* Cl-terminated m-HfO$_2$(-111) (9.2 Cl nm⁻²), reaction Hf* + 4 Cl* + 3 Hdmae(g) → Hf vacancy + HfCl(dmae)3(g) + 3 HCl(g) (dmae = 2-dimethylaminoethoxide) at a top Hf atom (originally bonded to 4 O and 3 Cl), 1.31 nm² cell: r²SCAN+rVV10 (remark: this method missed its lab check on which materials etch; includes the strain of a crowded layer; may include a rearrangement of the surface) overall reaction energy per atom removed 0.89 eV
* polar Pca2₁ HfO$_2$ containing Mg on 6.25% of cation sites together with compensating O-site vacancies on 3.12% of O sites, (111) film at 0% biaxial strain, one quasi-random Hf30Mg2O62 cell: r²SCAN+rVV10 mean polar displacement of the anions from their fluorite sites 0.249 Å
* a shorted capacitor of wurtzite Al0.67Sc0.33N (0001) between Mo(110) electrodes, 8 cation planes thick, ordered alloy with zigzag chains of the rarer cation, bcc Mo strained to fit the film, abrupt single-domain model, with Sc in place of all the outermost cations at its top interface, polarized toward the top interface, at the interface that the polarization points toward: r²SCAN+rVV10 (remark: not checked against measurements) areal density of contacts from the film's Sc to the electrode's Mo 33.8 per nm², shortest length of contacts from the film's Sc to the electrode's Mo 2.97 Å, mean length of contacts from the film's Sc to the electrode's Mo 3.40 Å
* α-quartz SiO$_2$(0001) at a coverage of 9.7 F nm⁻², etch step (*O)SiF3 + CF4(g) → *OCF3 + SiF4(g) (CF4 breaking the last Si-O back bond; once the site has reacted with 1 HF), 1.44 nm² cell: HSE06-D3(BJ)//r²SCAN+rVV10 (remark: one edge is a state of the slab's back) lowest unoccupied level of the slab (after the step, with any gaseous product gone, relative to vacuum) -2.43 eV
* (OH + H)/Ge(100)-(2×1) (one pair per dimer, all OH on one side of the row), surface Ge atom (bonded to H and 3 Ge; 1.6 Å below the adsorbate-free surface's top heavy atom) beside reacted SiHCl3 (split into Cl3HOSi (with OH from the slab, with no bond to the surface) and H (on Ge)), coverage 0.78 per nm²: r²SCAN+rVV10 (remark: other products may be lower) bond length Ge-H 1.53 Å, shortest bond length Ge-Ge 2.44 Å, longest bond length Ge-Ge 2.49 Å
* cubic ordered In$_{0.25}$Al$_{0.75}$P in P-43m, #215, Ba atom occupying an Al lattice site (BaAl), an ordered alloy: DD-RSH-CAM distance from the Ba atom to its nearest neighbour, P (charge -1) 2.91 Å, displacement of the Ba atom from the lattice site (charge -1) 0.41 Å
* amorphous As2Se3, reaction As-Se + HF → As-F + H-Se of one molecule with one As-Se bond, at one 2.49 Å bond picked for a low transition state, with the attacked As bonded to 3 Se, and the leaving Se to 2 As at an angle of 90° to the bond, with the molecule beside it, before it reacts: r²SCAN+rVV10 (remark: a learned potential made the glass) Bader charge of the attacked As 0.61 e, Bader charge of the leaving Se -0.44 e, Bader charge of the molecule's F -0.80 e, Bader charge of the transferred H 0.69 e
* GaN, F interstitial paired with a Mn atom occupying a Ga lattice site (F$_\text{i}$–Mn$_\text{Ga}$), charge 0, spin 3/2, about Cs symmetry, nucleus: Ga with 4 N at 1.93 to 1.94 Å, 3.26 Å from the atom with the most spin, mean of 2 alike: DD-PBE0 on HSE06 geometries quadrupole coupling eQVzz/h of ⁶⁹Ga 4.46 MHz, net spin on the atom (in its Voronoi cell) 0.009 electrons
* (0001) surface of α-Al$_2$O$_3$, hydroxylated with 15.3 bridging OH per nm², reaction O-H* + O-Ga(OH)2* → (O)2Ga(OH)* + H2O (condensation; following O-H* + GaMe3 → O-GaMe2* + CH4 and then O-GaMe2* + H2O → O-GaMe(OH)* + CH4 and then O-GaMe(OH)* + H2O → O-Ga(OH)2* + CH4; the grafted Ga is bonded to one O and one OH of the surface), 1.37 nm² cell: HSE06-D3(BJ)//r²SCAN+rVV10 (remark: not checked against measurements) activation barrier 0.84 eV, reverse barrier (from the adsorbed products) 0.48 eV
* shorted metal-ferroelectric-metal structure of Pca2_1 Hf$_{0.5}$Zr$_{0.5}$O$_2$(001) with Ta-terminated TaN(111) as top and bottom electrodes, 8 cation planes thick, ordered alloy, rock-salt TaN strained to fit the film, abrupt single-domain model, polarization counted from cubic fluorite, with 1/2 O added for each outermost cation at its top interface, polarized away from the top interface, planes counted from the interface that the polarization points away from: r²SCAN+rVV10 (remark: not checked against measurements; an electrode reconstructed) mean cation Bader charge in cation plane 1 2.48 e, mean cation Bader charge in cation plane 2 2.66 e, mean cation Bader charge in cation plane 3 2.67 e, mean cation Bader charge in cation plane 4 2.67 e, mean cation Bader charge in cation plane 5 2.67 e, mean cation Bader charge in cation plane 6 2.67 e
* β-Si$_3$N$_4$ (0001) surface without adsorbates, N atom (bonded to 2 C and Si, and to Si of the surface; one of 2 alike) of intact adsorbed SiMe2(NMe2)2, coverage 0.67 per nm²: r²SCAN on r²SCAN+rVV10 geometries (remark: the surface is metastable, as it has a lower form; at best metastable, as a reacted form is lower) Bader charge of N (ground state) -1.60 e, Bader charge of N (with the core hole, counting its charge) -1.38 e, adsorbate's gain of Bader electrons with the core hole (which overstates the charge transfer) 0.20
* solid Mn(C11H25NPTe)2 (C11H25NPTe has SMILES CC(C)[N-]P(=[Te])(C(C)(C)C)C(C)(C)C), molecular crystal, space group P21/c, 4 formula units per primitive cell: rev-vdW-DF2 (remark: the crystal's bond lengths may be wrong, to judge by measurements) density 1.559 g/cm³, lattice constant along the unique axis 12.757 Å